Relaxed structures from a DFT study of a Ga dangling bond (backed by three As) near the interface of HfO2 on GaAs(110)

They can include metastable forms and reference structures, such as a clean host or a free molecule. Learned potentials proposed many of the starting structures, and made any amorphous part.

A reaction's end (As48Ga48H5Hf39O79, net moment 1 μB), relaxed in r2SCAN:
219
Lattice="11.3358 0 0 0 12.0234 0 -0.0142 0.5917 27.5038" pbc="T T T"
Ga 8.21 2.278 0.117
As 1.255 0.119 0.285
As 6.899 4.382 0.29
Ga 2.838 2.059 0.426
As 1.323 4.047 0.433
Ga 8.689 10.39 0.483
Ga 8.498 6.176 0.634
As 7.341 8.332 0.638
Ga 2.656 10.165 0.573
As 1.29 8.092 0.718
Ga 2.62 6.038 0.802
Ga 5.849 0.191 2.188
As 9.815 2.182 2.187
Ga 0.02 0.238 2.375
As 4.305 2.124 2.402
Ga 5.661 4.18 2.41
As 4.316 10.245 2.355
Ga 11.307 4.09 2.455
As 4.32 6.211 2.493
Ga 5.699 8.242 2.482
As 9.963 10.261 2.546
As 9.954 6.145 2.557
Ga 11.25 8.208 2.694
As 7.083 0.169 4.336
Ga 8.515 2.157 4.295
As 1.443 0.214 4.378
Ga 2.925 2.161 4.425
As 7.084 4.149 4.41
As 1.469 4.151 4.397
Ga 2.873 10.239 4.379
Ga 2.855 6.186 4.473
Ga 8.479 6.153 4.498
As 1.472 8.21 4.541
As 7.111 8.192 4.466
Ga 8.499 10.22 4.492
As 9.932 2.174 6.321
Ga 0.028 0.183 6.385
Ga 5.694 0.169 6.357
As 4.284 2.165 6.449
Ga 0.035 4.163 6.385
Ga 5.687 4.168 6.429
Ga 5.676 8.193 6.436
As 4.266 10.199 6.396
As 4.28 6.176 6.465
As 9.951 6.172 6.452
Ga 0.025 8.188 6.517
As 9.955 10.194 6.464
Ga 8.52 2.178 8.341
As 7.128 12.175 8.343
Ga 2.856 2.154 8.441
As 1.46 4.171 8.373
As 7.1 4.173 8.428
Ga 8.525 6.17 8.445
As 7.115 8.185 8.413
Ga 2.845 10.197 8.404
As 1.428 12.191 8.387
Ga 2.87 6.171 8.477
As 1.455 8.169 8.5
Ga 8.551 10.178 8.476
As 9.971 2.188 10.315
Ga 5.7 12.178 10.324
As 4.266 2.142 10.445
Ga 0.062 4.176 10.359
Ga 5.663 4.151 10.431
As 9.935 6.158 10.448
Ga 5.656 8.2 10.367
As 4.235 10.192 10.409
Ga 0.038 12.204 10.409
As 4.275 6.176 10.497
Ga 0.05 8.134 10.516
As 10 10.156 10.475
As 7.287 12.182 12.208
Ga 8.588 2.235 12.318
As 1.517 4.139 12.325
As 7.066 4.139 12.44
Ga 8.401 6.163 12.37
As 7.067 8.216 12.354
Ga 2.72 10.224 12.377
As 1.366 12.22 12.446
Ga 2.915 2.095 12.517
Ga 8.601 10.141 12.489
Ga 2.929 6.124 12.59
As 1.447 8.113 12.553
Ga 5.682 12.113 13.933
Ga 5.404 8.246 14.132
As 10.17 2.166 14.221
Ga -0.005 4.389 14.182
As 4.08 10.281 14.348
As 9.69 6.179 14.423
Ga 11.16 8.166 14.418
As 4.319 2.059 14.544
Ga 5.7 4.146 14.503
As 4.254 6.159 14.71
As 9.827 10.183 14.653
Ga 0.156 12.068 14.708
H 9.149 2.245 15.347
O 1.155 5.045 15.441
H 7.522 8.802 15.586
O 6.478 11.67 15.596
O 6.585 8.571 15.733
O 6.997 4.163 15.974
H 6.586 7.765 16.306
O 0.401 8.021 16.328
Hf 4.318 11.958 16.602
O 11.258 0.803 16.718
Hf 8.34 5.6 16.744
Hf 1.541 6.259 16.833
O 8.677 7.917 17.223
O 9.016 3.814 17.334
O 6.517 6.444 17.335
Hf 10.254 9.108 17.33
O 5.828 1.229 17.444
Hf 7.185 11.638 17.408
O 3.063 1.229 17.484
O 2.712 10.782 17.501
Hf 6.918 2.885 17.64
O 3.246 7.512 17.635
Hf 10.375 2.35 17.741
O 2.887 4.956 17.737
O 8.5 1.322 17.813
O 5.332 10.548 17.77
O 8.935 10.671 17.816
O 5.097 3.832 17.862
O 0.192 5.547 18.047
Hf 4.638 5.973 18.031
Hf 1.267 12.235 18.092
O 1.089 2.508 18.279
Hf 3.205 3.051 18.411
Hf 3.682 9.334 18.486
O 0.034 10.456 18.684
O 8.678 5.959 18.76
Hf 7.43 7.602 18.978
O 10.615 7.966 19.066
O 5.296 7.774 19.245
O 10.812 0.982 19.266
O 7.204 11.795 19.515
Hf 9.292 11.74 19.601
O 7.145 3.256 19.678
O 10.422 3.514 19.732
Hf 10.53 5.956 19.662
O 2.129 9.105 19.87
O 7.706 9.296 19.926
O 1.933 0.686 20.018
O 4.348 2.16 20.049
O 4.938 5.256 19.983
O 2.273 3.779 20.09
O 4.201 10.373 20.235
Hf 0.137 9.192 20.386
Hf 0.73 2.436 20.482
Hf 6.267 10.487 20.691
O 7.239 6.846 20.86
O 8.878 1.276 21.009
Hf 8.766 3.421 20.959
Hf 5.526 3.47 20.988
O 0.654 6.399 21.054
O 10.1 10.637 21.095
O 9.387 5.322 21.25
Hf 3.489 0.612 21.262
Hf 5.248 6.802 21.294
O 3.275 7.087 21.441
Hf 2.252 5.19 21.581
O 5.416 12.113 21.643
O 10.036 8.064 21.695
Hf 3.11 9.181 21.749
O 5.281 8.833 21.899
O 0.15 1.305 22.123
O 0.885 3.727 22.15
O 7.208 4.356 22.146
O 1.125 8.941 22.242
O 4.114 4.324 22.256
O 7.515 10.864 22.379
O 2.886 1.901 22.589
Hf 8.167 6.283 22.613
O 3.044 11.076 22.583
O 5.916 2.331 22.725
Hf 9.183 9.598 22.754
Hf 9.651 0.912 22.88
O 9.319 3.016 22.88
Hf 0.19 7.272 23.079
O 5.864 6.519 23.21
O 1.775 5.925 23.4
O 7.733 8.284 23.364
Hf 6.246 12.29 23.436
O 9.985 6.071 23.637
Hf 0.92 2.442 23.78
O 10.021 11.159 23.81
Hf 5.79 8.667 23.936
O 3.522 8.821 23.942
Hf 4.213 3.065 23.974
Hf 7.591 3.2 24.033
O 7.9 1.156 24.072
O 10.246 8.62 24.195
O 5.516 10.619 24.324
O 4.571 0.977 24.507
O 7.803 5.345 24.51
O 10.689 1.466 24.644
Hf 3.393 11.406 24.571
O 1.704 12.473 24.669
O 3.998 5.059 24.802
O 2.415 3.235 24.852
O 0.172 4.24 24.91
O 5.91 3.547 25.033
Hf 5.808 5.699 25.224
O 0.872 7.296 25.183
Hf 2.025 5.271 25.304
O 0.961 9.896 25.33
Hf 9.808 5.106 25.398
Hf 11.294 11.689 25.408
O 5.664 7.639 25.586
Hf 2.548 8.552 25.671
O 8.811 3.386 25.798
Hf 10.729 8.593 26.099
O 3.416 10.325 26.315
O 3.107 6.783 26.429
O 9.738 6.804 26.579
O 10.009 10.45 26.609
H 3.884 2.636 26.78
H 6.432 8.895 26.942
As 7.033 0.716 27.489

A reaction's end (As48Ga48H5Hf39O79, net moment 1 μB), relaxed in r2SCAN:
219
Lattice="11.3358 0 0 0 12.0234 0 -0.0142 0.5917 27.5038" pbc="T T T"
Ga 8.207 2.278 0.104
As 1.246 0.113 0.303
As 6.893 4.377 0.284
Ga 2.829 2.053 0.434
As 1.319 4.045 0.431
Ga 8.689 10.384 0.482
Ga 8.495 6.169 0.626
As 7.335 8.328 0.649
Ga 2.65 10.157 0.578
As 1.281 8.086 0.716
Ga 2.618 6.036 0.798
Ga 5.842 0.19 2.195
As 9.811 2.179 2.193
Ga 0.016 0.234 2.402
As 4.296 2.121 2.414
Ga 5.656 4.177 2.41
As 4.307 10.244 2.369
Ga 11.304 4.088 2.455
As 4.316 6.21 2.497
Ga 5.695 8.242 2.497
As 9.946 6.142 2.557
As 9.958 10.256 2.554
Ga 11.247 8.203 2.695
As 7.077 0.169 4.347
Ga 8.512 2.156 4.301
As 1.431 0.212 4.424
Ga 2.916 2.16 4.44
As 7.076 4.147 4.418
As 1.462 4.152 4.404
Ga 2.865 10.238 4.399
Ga 2.853 6.186 4.48
Ga 8.47 6.153 4.5
As 1.465 8.207 4.548
As 7.102 8.195 4.489
Ga 8.495 10.221 4.501
As 9.926 2.176 6.335
Ga 0.021 0.185 6.449
Ga 5.685 0.168 6.367
Ga 0.027 4.169 6.392
Ga 5.68 4.165 6.441
As 4.251 10.203 6.425
As 4.272 2.163 6.469
As 4.277 6.178 6.477
As 9.937 6.174 6.458
Ga 0.015 8.188 6.523
Ga 5.67 8.2 6.466
As 9.946 10.196 6.482
Ga 8.509 2.173 8.347
As 1.456 4.177 8.38
As 7.09 4.172 8.444
Ga 2.835 10.204 8.442
As 7.113 12.175 8.359
Ga 2.845 2.157 8.466
Ga 2.866 6.181 8.487
Ga 8.509 6.178 8.451
As 1.448 8.175 8.504
As 7.098 8.195 8.457
Ga 8.544 10.181 8.493
As 1.409 12.196 8.488
As 9.963 2.188 10.328
Ga 5.678 12.177 10.338
Ga 0.05 4.18 10.357
Ga 5.635 4.164 10.439
As 9.932 6.162 10.441
Ga 5.654 8.223 10.441
As 4.244 2.142 10.475
As 4.267 6.194 10.509
Ga 0.053 8.132 10.521
As 9.995 10.148 10.504
As 4.205 10.204 10.464
Ga 0.018 12.2 10.539
As 7.274 12.17 12.21
Ga 8.492 2.263 12.253
As 1.507 4.141 12.318
As 7.031 4.182 12.44
Ga 8.404 6.189 12.358
As 7.046 8.211 12.445
Ga 8.581 10.12 12.5
Ga 2.733 10.199 12.481
Ga 2.91 2.118 12.568
Ga 2.953 6.113 12.611
As 1.459 8.099 12.555
As 1.361 12.223 12.637
Ga 5.673 12.082 13.937
As 10.008 2.317 14.204
Ga -0.002 4.463 14.156
As 9.689 6.211 14.406
Ga 5.556 8.17 14.408
Ga 11.191 8.174 14.408
As 4.139 10.22 14.417
As 4.341 2.054 14.548
Ga 5.709 4.13 14.535
Ga 11.127 12.221 14.636
As 4.248 6.117 14.733
As 9.808 10.176 14.684
H 8.964 2.371 15.301
O 1.156 5.01 15.451
O 6.482 11.657 15.591
O 7.029 4.104 15.967
O 0.503 8.04 16.29
H 6.315 8.966 16.37
O 0.079 0.731 16.522
Hf 4.34 11.987 16.611
Hf 8.354 5.597 16.744
H 7.858 8.707 16.749
Hf 1.604 6.245 16.813
O 8.881 7.815 17.11
O 6.997 9.214 17.059
O 9.073 3.809 17.327
Hf 10.412 9.106 17.345
O 5.88 1.166 17.442
O 6.561 6.367 17.385
Hf 7.191 11.435 17.386
O 3.079 1.232 17.485
O 2.666 10.773 17.451
Hf 6.94 2.819 17.628
O 3.274 7.514 17.629
Hf 10.386 2.315 17.661
O 2.928 4.946 17.719
O 8.565 1.272 17.763
O 9.056 10.643 17.837
O 5.121 3.787 17.865
O 5.209 10.645 17.852
Hf 4.679 5.971 18.019
O 0.261 5.586 18.056
Hf 1.3 12.222 18.076
O 1.084 2.49 18.222
Hf 3.227 3.052 18.402
Hf 3.643 9.345 18.486
O 8.716 6.001 18.748
O 0.15 10.43 18.673
Hf 7.435 7.644 18.919
O 10.656 7.981 19.069
O 10.831 0.948 19.168
O 5.299 7.782 19.242
O 7.215 11.768 19.47
Hf 10.554 5.964 19.645
Hf 9.285 11.751 19.585
O 7.162 3.224 19.664
O 10.428 3.49 19.69
O 2.143 9.078 19.889
O 1.944 0.693 20.003
O 4.931 5.247 19.979
O 7.726 9.291 19.97
O 4.348 2.155 20.053
O 2.262 3.78 20.06
O 4.181 10.377 20.256
Hf 0.729 2.434 20.443
Hf 0.159 9.201 20.408
Hf 6.267 10.485 20.684
O 7.252 6.847 20.811
Hf 8.781 3.418 20.931
O 8.9 1.279 20.982
Hf 5.538 3.467 20.971
O 0.667 6.4 21.057
O 10.124 10.651 21.078
O 9.407 5.315 21.228
Hf 3.496 0.597 21.256
Hf 5.269 6.817 21.256
O 3.293 7.081 21.45
Hf 2.27 5.186 21.568
O 5.431 12.12 21.632
O 10.054 8.068 21.681
Hf 3.126 9.174 21.763
O 5.295 8.841 21.893
O 0.158 1.302 22.091
O 0.898 3.715 22.124
O 7.218 4.356 22.117
O 4.111 4.294 22.246
O 1.137 8.943 22.257
O 7.53 10.881 22.363
O 2.894 1.879 22.596
Hf 8.173 6.281 22.573
O 3.057 11.072 22.597
O 5.934 2.33 22.717
Hf 9.187 9.598 22.731
Hf 9.663 0.907 22.861
O 9.325 3.01 22.857
Hf 0.197 7.262 23.07
O 5.875 6.518 23.183
O 7.74 8.284 23.336
O 1.783 5.913 23.39
Hf 6.26 12.29 23.429
O 9.987 6.07 23.616
Hf 0.937 2.434 23.754
O 10.031 11.155 23.797
Hf 5.803 8.66 23.928
O 3.538 8.808 23.947
Hf 4.221 3.059 23.965
Hf 7.598 3.198 24.008
O 7.915 1.154 24.061
O 10.242 8.617 24.182
O 5.532 10.614 24.317
O 4.59 0.978 24.51
O 7.812 5.338 24.481
O 10.704 1.462 24.618
Hf 3.409 11.412 24.578
O 1.713 12.465 24.68
O 2.422 3.23 24.843
O 4.006 5.057 24.791
O 0.178 4.237 24.894
O 5.921 3.544 25.02
Hf 5.821 5.692 25.198
O 0.871 7.289 25.174
Hf 2.031 5.265 25.293
O 0.954 9.89 25.33
Hf 9.811 5.103 25.377
Hf 11.294 11.686 25.399
O 5.692 7.628 25.576
Hf 2.544 8.55 25.665
O 8.814 3.386 25.788
Hf 10.722 8.59 26.084
O 3.413 10.321 26.318
O 3.107 6.783 26.425
O 9.731 6.797 26.568
O 10.002 10.447 26.602
H 3.877 2.626 26.791
H 6.417 8.894 26.96
As 7.031 0.712 27.496

A reaction's end (As48Ga48H5Hf39O79, net moment 1 μB), relaxed in r2SCAN:
219
Lattice="11.3358 0 0 0 12.0234 0 -0.0142 0.5917 27.5038" pbc="T T T"
Ga 8.2 2.283 0.1
As 1.266 0.114 0.29
As 6.89 4.387 0.276
Ga 2.856 2.051 0.429
As 1.354 4.043 0.447
Ga 8.687 10.383 0.485
Ga 8.501 6.167 0.636
Ga 2.665 10.158 0.574
As 1.297 8.088 0.72
As 7.339 8.321 0.654
Ga 2.637 6.041 0.807
Ga 5.862 0.185 2.195
As 9.825 2.179 2.182
Ga 0.031 0.233 2.379
As 4.321 2.118 2.406
Ga 5.674 4.177 2.409
As 4.328 10.239 2.364
Ga 11.324 4.083 2.456
As 4.335 6.209 2.506
Ga 5.714 8.237 2.515
As 9.973 10.253 2.542
As 9.966 6.138 2.556
Ga 11.263 8.202 2.697
As 7.104 0.163 4.339
Ga 8.537 2.153 4.296
As 1.459 0.205 4.386
Ga 2.94 2.156 4.427
As 1.484 4.146 4.406
As 7.104 4.144 4.409
Ga 2.893 10.23 4.393
Ga 8.497 6.149 4.503
Ga 2.876 6.179 4.489
As 1.49 8.201 4.547
As 7.126 8.187 4.507
Ga 8.517 10.211 4.489
As 9.957 2.167 6.327
Ga 0.051 0.173 6.397
Ga 5.716 0.162 6.358
As 4.305 2.159 6.449
Ga 0.056 4.161 6.397
Ga 5.715 4.158 6.433
As 4.29 10.189 6.416
As 4.306 6.166 6.486
As 9.969 6.167 6.459
Ga 0.051 8.176 6.525
Ga 5.703 8.183 6.498
As 9.979 10.181 6.453
Ga 8.55 2.167 8.348
As 7.155 12.164 8.339
Ga 2.875 2.151 8.436
As 1.487 4.172 8.384
As 7.131 4.166 8.432
Ga 2.88 10.182 8.43
Ga 8.57 10.157 8.448
As 1.46 12.178 8.4
Ga 2.912 6.165 8.508
Ga 8.553 6.168 8.459
As 1.489 8.156 8.509
As 7.126 8.172 8.508
As 10.019 2.172 10.321
Ga 5.712 12.175 10.307
As 4.292 2.138 10.429
Ga 5.69 4.146 10.43
Ga 0.104 4.167 10.38
As 10.044 10.127 10.42
As 4.267 10.178 10.447
Ga 0.077 12.18 10.425
As 9.965 6.147 10.461
As 4.305 6.172 10.548
Ga 0.097 8.109 10.528
Ga 5.698 8.193 10.527
As 7.304 12.182 12.166
Ga 8.609 2.229 12.296
As 1.579 4.111 12.337
Ga 8.561 10.113 12.338
As 7.098 4.134 12.423
Ga 8.41 6.186 12.365
Ga 2.972 2.05 12.51
Ga 2.81 10.196 12.453
As 1.42 12.179 12.467
As 1.493 8.097 12.588
As 7.046 8.207 12.596
Ga 2.986 6.101 12.664
Ga 5.813 12.023 13.985
As 10.177 2.218 14.222
Ga 0.039 4.406 14.162
As 10.059 10.261 14.34
As 9.697 6.139 14.401
Ga 11.177 8.068 14.42
As 4.173 10.244 14.436
As 4.4 1.98 14.513
Ga 5.752 4.079 14.492
Ga 5.528 8.182 14.663
As 4.317 6.06 14.792
Ga 0.268 12.261 14.772
H 9.177 2.282 15.365
O 1.193 5.103 15.405
H 8.962 10.13 15.383
O 6.821 11.59 15.507
O 7.057 4.064 15.904
O 0.367 8.047 16.317
O 6.108 8.441 16.477
H 5.9 9.376 16.625
Hf 4.23 12.027 16.601
O 11.222 0.797 16.73
Hf 8.36 5.601 16.751
Hf 1.494 6.261 16.865
O 8.719 7.865 17.137
O 5.821 1.239 17.309
O 8.998 3.839 17.388
Hf 10.254 9.059 17.386
Hf 7.201 11.683 17.383
O 2.993 1.261 17.488
O 6.542 6.088 17.486
O 2.659 10.805 17.508
Hf 6.864 2.923 17.611
O 3.139 7.52 17.6
O 5.294 10.652 17.714
O 8.479 1.351 17.81
Hf 10.343 2.374 17.762
O 5.013 3.789 17.809
O 2.812 4.965 17.781
O 8.96 10.681 17.761
O 0.102 5.521 18.006
Hf 4.586 5.974 17.96
Hf 1.223 12.237 18.127
O 1.042 2.524 18.291
Hf 3.153 3.07 18.434
Hf 3.646 9.32 18.444
O 0.01 10.48 18.726
O 8.704 6.051 18.757
Hf 7.331 7.615 18.792
O 10.651 7.974 19.058
O 5.195 7.737 19.186
O 10.782 0.996 19.275
O 7.211 11.818 19.517
Hf 9.279 11.735 19.59
O 7.099 3.264 19.667
O 10.392 3.526 19.745
Hf 10.501 5.942 19.665
O 7.605 9.299 19.774
O 2.113 9.104 19.853
O 1.9 0.701 20.032
O 4.315 2.16 20.041
O 4.849 5.228 19.965
O 2.228 3.778 20.116
O 4.198 10.355 20.184
Hf 0.126 9.203 20.411
Hf 0.691 2.447 20.506
Hf 6.252 10.491 20.658
O 7.202 6.88 20.774
Hf 8.718 3.412 20.947
O 8.867 1.279 21.011
Hf 5.486 3.482 20.978
O 0.63 6.405 21.057
O 10.061 10.636 21.097
O 9.342 5.317 21.231
Hf 5.232 6.807 21.216
Hf 3.462 0.628 21.269
O 3.254 7.093 21.446
Hf 2.242 5.204 21.589
O 5.388 12.116 21.62
O 10.021 8.082 21.686
Hf 3.104 9.18 21.722
O 5.262 8.84 21.863
O 0.131 1.305 22.138
O 7.166 4.36 22.121
O 0.854 3.735 22.168
O 1.116 8.946 22.242
O 4.076 4.305 22.268
O 7.493 10.851 22.355
O 2.855 1.904 22.601
Hf 8.116 6.3 22.551
O 3.028 11.074 22.561
O 5.89 2.331 22.721
Hf 9.168 9.604 22.765
Hf 9.627 0.922 22.887
O 9.285 3.023 22.873
Hf 0.168 7.271 23.077
O 5.838 6.527 23.158
O 7.714 8.286 23.338
O 1.751 5.929 23.404
Hf 6.223 12.288 23.411
O 9.946 6.087 23.602
Hf 0.897 2.452 23.791
O 10.001 11.167 23.817
Hf 5.768 8.667 23.897
O 3.506 8.832 23.928
Hf 4.186 3.062 23.98
Hf 7.555 3.203 24.016
O 7.871 1.156 24.063
O 10.23 8.621 24.2
O 5.498 10.617 24.301
O 4.552 0.968 24.495
O 7.769 5.351 24.468
Hf 3.376 11.395 24.556
O 10.669 1.473 24.655
O 1.689 12.468 24.666
O 3.974 5.065 24.792
O 2.39 3.238 24.868
O 0.144 4.259 24.919
O 5.884 3.553 25.031
Hf 5.787 5.709 25.187
O 0.859 7.298 25.184
Hf 2.005 5.277 25.31
O 0.949 9.896 25.331
Hf 9.765 5.122 25.36
Hf 11.283 11.693 25.41
O 5.657 7.646 25.554
Hf 2.54 8.553 25.661
O 8.778 3.397 25.777
Hf 10.723 8.593 26.102
O 3.41 10.322 26.308
O 3.102 6.79 26.426
O 9.726 6.798 26.568
O 10.004 10.448 26.613
H 3.895 2.621 26.777
H 6.413 8.869 26.97
As 7.035 0.711 27.492

A reaction's end (As48Ga48H5Hf39O79, net moment 1 μB), relaxed in r2SCAN:
219
Lattice="11.3358 0 0 0 12.0234 0 -0.0142 0.5917 27.5038" pbc="T T T"
As 7.046 0.116 0.017
Ga 8.183 2.291 0.103
As 1.291 0.113 0.344
As 6.87 4.395 0.271
As 1.363 4.042 0.448
Ga 2.862 2.053 0.455
Ga 8.698 10.378 0.491
Ga 8.499 6.165 0.632
Ga 2.695 10.15 0.573
As 1.327 8.079 0.733
As 7.336 8.32 0.658
Ga 2.659 6.032 0.801
Ga 5.864 0.185 2.224
As 9.821 2.177 2.194
Ga 0.027 0.226 2.417
As 4.32 2.118 2.437
Ga 5.671 4.179 2.417
As 4.33 10.238 2.388
Ga 11.322 4.082 2.453
As 4.333 6.209 2.523
Ga 5.716 8.237 2.523
As 9.959 6.136 2.561
As 9.968 10.246 2.566
Ga 11.267 8.197 2.695
Ga 8.529 2.151 4.306
As 1.439 0.203 4.444
As 7.095 0.162 4.379
As 1.469 4.145 4.416
As 7.093 4.141 4.425
Ga 2.874 10.23 4.406
Ga 2.924 2.153 4.452
Ga 8.488 6.147 4.508
Ga 2.859 6.181 4.494
As 7.118 8.187 4.521
Ga 8.511 10.212 4.519
As 1.47 8.201 4.564
As 9.935 2.165 6.348
Ga 5.696 0.158 6.394
Ga 0.035 4.159 6.404
Ga 5.686 4.155 6.441
As 4.261 10.192 6.439
Ga 0.029 0.173 6.465
As 4.279 2.152 6.486
As 4.283 6.169 6.495
As 9.944 6.165 6.475
Ga 0.023 8.179 6.537
Ga 5.679 8.189 6.498
As 9.952 10.185 6.507
Ga 8.511 2.162 8.352
As 1.465 4.164 8.393
As 7.089 4.159 8.448
As 7.114 12.161 8.4
Ga 2.851 2.141 8.481
Ga 2.871 6.171 8.504
Ga 8.508 6.164 8.461
As 1.45 8.162 8.525
As 7.094 8.184 8.509
Ga 2.842 10.188 8.452
Ga 8.544 10.167 8.514
As 1.416 12.18 8.505
As 9.964 2.172 10.331
Ga 0.066 4.16 10.371
Ga 5.635 4.151 10.438
Ga 5.679 12.166 10.383
As 4.248 2.129 10.496
As 9.929 6.133 10.451
As 4.268 6.183 10.533
Ga 0.037 8.107 10.528
Ga 5.656 8.207 10.507
As 9.989 10.132 10.527
As 4.202 10.191 10.493
Ga 0.011 12.186 10.543
Ga 8.503 2.243 12.257
As 1.531 4.12 12.332
As 7.268 12.147 12.274
As 7.036 4.154 12.428
Ga 8.403 6.169 12.366
Ga 2.618 10.184 12.432
As 7.049 8.189 12.523
Ga 8.586 10.099 12.532
Ga 2.935 2.084 12.597
Ga 2.958 6.096 12.637
As 1.424 8.064 12.572
As 1.33 12.234 12.653
Ga 5.686 12.072 14.031
Ga -0.005 4.469 14.141
As 10.007 2.338 14.201
As 4.163 10.149 14.282
As 9.687 6.217 14.401
Ga 11.162 8.181 14.433
Ga 5.722 4.085 14.513
Ga 5.553 8.081 14.506
As 4.328 2.006 14.626
As 9.799 10.198 14.701
Ga 11.116 12.243 14.672
As 4.258 6.045 14.763
H 8.952 2.451 15.275
O 1.179 5.009 15.414
O 6.377 11.438 15.722
O 7.046 4.125 15.918
H 6.485 9.457 16.049
H 4.184 9.92 16.097
O 6.26 8.524 16.181
O 0.403 8.01 16.314
O 0.093 0.752 16.521
Hf 8.356 5.648 16.743
Hf 4.378 11.87 16.701
Hf 1.515 6.209 16.837
O 8.715 7.886 17.176
O 9.091 3.885 17.318
Hf 10.267 9.085 17.346
O 5.883 1.256 17.397
Hf 7.359 11.783 17.411
O 8.533 1.422 17.534
O 6.532 6.195 17.478
O 2.629 10.764 17.516
O 3.107 1.159 17.563
Hf 6.905 2.946 17.608
O 3.172 7.453 17.568
Hf 10.421 2.406 17.681
O 2.846 4.909 17.74
O 5.053 3.798 17.841
O 9.022 10.706 17.843
O 0.154 5.471 18.007
Hf 4.603 5.937 17.986
Hf 1.268 12.209 18.097
O 1.085 2.474 18.223
O 5.412 10.681 18.174
Hf 3.189 3.011 18.429
Hf 3.599 9.254 18.409
O 8.705 6.014 18.745
O 0.082 10.403 18.713
Hf 7.39 7.637 18.831
O 10.619 7.912 19.029
O 10.766 0.938 19.12
O 5.226 7.835 19.173
O 7.325 11.921 19.474
O 7.162 3.244 19.65
Hf 10.52 5.911 19.638
O 10.413 3.467 19.692
Hf 9.353 11.668 19.713
O 2.12 8.897 19.82
O 7.605 9.357 19.808
O 1.893 0.696 20.038
O 4.88 5.279 19.964
O 4.352 2.142 20.051
O 2.231 3.74 20.09
O 3.917 10.453 20.189
Hf 6.03 10.535 20.202
Hf 0.168 9.075 20.372
Hf 0.697 2.399 20.519
O 7.247 6.887 20.754
O 8.981 1.278 20.995
Hf 8.765 3.385 20.96
Hf 5.527 3.492 20.958
O 0.66 6.409 21.018
O 10.202 10.547 21.114
Hf 3.496 0.567 21.237
O 9.391 5.288 21.222
Hf 5.258 6.886 21.189
O 3.289 7.075 21.487
O 5.47 11.986 21.527
Hf 2.26 5.184 21.562
O 10.012 8.013 21.706
Hf 3.087 9.182 21.731
O 5.265 8.928 21.761
O 0.871 3.71 22.145
O 7.198 4.378 22.105
O 0.097 1.296 22.155
O 4.085 4.264 22.226
O 1.121 8.921 22.245
Hf 8.171 6.332 22.525
O 7.929 11.212 22.517
O 2.872 1.851 22.577
O 5.936 2.297 22.635
O 3.058 11.073 22.605
Hf 9.259 9.629 22.789
O 9.293 2.992 22.883
Hf 9.556 0.844 22.955
O 5.866 6.568 23.111
Hf 0.185 7.245 23.078
O 7.723 8.372 23.263
Hf 6.326 12.286 23.326
O 1.744 5.887 23.376
O 9.972 6.056 23.6
Hf 0.883 2.426 23.783
Hf 5.78 8.689 23.833
O 10.215 11.134 23.836
Hf 4.189 3.042 23.93
O 3.545 8.807 23.905
Hf 7.578 3.242 24.018
O 7.864 1.231 24.177
O 10.254 8.584 24.223
O 5.574 10.639 24.224
O 4.63 0.994 24.466
O 7.781 5.397 24.46
Hf 3.45 11.447 24.563
O 10.677 1.454 24.693
O 3.977 5.088 24.733
O 1.742 12.481 24.707
O 2.409 3.235 24.831
O 0.157 4.248 24.928
O 5.877 3.58 24.974
Hf 5.784 5.737 25.148
O 0.905 7.279 25.179
Hf 2.024 5.271 25.292
Hf 9.789 5.133 25.373
O 0.988 9.87 25.371
Hf 0.012 11.699 25.446
O 5.692 7.681 25.505
Hf 2.589 8.554 25.647
O 8.777 3.437 25.796
Hf 10.765 8.595 26.118
O 3.458 10.329 26.299
O 3.143 6.786 26.43
O 9.751 6.801 26.588
O 10.029 10.44 26.635
H 3.894 2.623 26.798
H 6.411 8.864 26.972
